DFT results

Within HSE, SrZnO2(1 0 0) surface (Pnma, No. 62) (film thickness 14.5 Å) is found to have a mean NN distance of 2.058 Å, a geometric slab thickness excluding atomic radii of 15.42 Å and a minimum nearest-neighbour distance of 1.818 Å. CdHg2S3(0 1 0) surface (Cc, No. 9) (film thickness 12.4 Å) was studied in HSE, where its mean NN distance equals 2.498 Å, its geometric slab thickness excluding atomic radii equals 10.79 Å and its minimum nearest-neighbour distance equals 2.468 Å.